{"compound": "Al13Ge2P12As3", "space_group": "P1, No. 1", "system": "far configuration", "method": "CHGNet 0.3.0+D3(BJ) (machine-learned potential)", "pair interaction energy (negative = attractive) [eV]": -0.023}
{"compound": "Ga7Al7Sb2As12", "space_group": "P1, No. 1", "system": "near pair", "method": "LAK", "remark": "doubtful: it includes the strain energy of another functional's geometry", "pair interaction energy (negative = attractive) [eV]": 0.069}
{"compound": "Si7P", "space_group": "R-3m, No. 166", "system": "near pair", "method": "rSCAN", "remark": "doubtful: it includes the strain energy of another functional's geometry", "pair interaction energy (negative = attractive) [eV]": 0.013}
{"compound": "Ge4CoSi11", "space_group": "Cm, No. 8", "system": "far configuration", "method": "PBEsol", "remark": "doubtful: the reference from which the result counts may be unsound", "pair interaction energy (negative = attractive) [eV]": -0.285}
{"compound": "ordered LiI0.875Br0.125", "space_group": "Fmmm, No. 69", "system": "near pair", "method": "PBEsol", "pair interaction energy (negative = attractive) [eV]": -0.019}
{"compound": "W9Ga2Si16", "space_group": "P1, No. 1", "system": "far configuration", "method": "LDA", "remark": "doubtful: it includes the strain energy of another functional's geometry", "pair interaction energy (negative = attractive) [eV]": 0.152}
{"compound": "Ge2AlSi13", "space_group": "P1, No. 1", "system": "far configuration", "method": "r2SCAN", "pair interaction energy (negative = attractive) [eV]": 0.014}
{"compound": "Li5CuNb2S8", "space_group": "P1, No. 1", "system": "near pair", "method": "PBEsol", "pair interaction energy (negative = attractive) [eV]": 0.011}